Calculated properties

harmonic transition-state theory on r2SCAN+rVV10//rev-vdW-DF2 gives SiH$_{2}$SiH$_{2}$* → 2 SiH$_{2}$* on the Si-terminated IrSi(011) surface (b < a < c) (remark: the same calculation in rev-vdW-DF2 missed its lab check on barriers; an adsorbate has partly split; a pose with a barely broken bond is lower) a log10 of the forward rate constant in s⁻¹ (200 °C) of 7.9, a log10 of the forward rate constant in s⁻¹ (300 °C) of 8.7 and a log10 of the forward rate constant in s⁻¹ (400 °C) of 9.3.